Computed values

Formula  Symmetry  System  Functional  Average volume per atom [Å³/atom]
BaLaPt4  F-43m  -  optPBE-vdW  21.2
IrWO4  I4_1md, no. 109  -0.8% uniaxial strain along [100]  CHGNet 0.3.0 (machine-learned potential)  11.5